DFT results

SrNa2I4 (Cmmm) by HSE06 hybrid DFT -> computed band gap 4.73 eV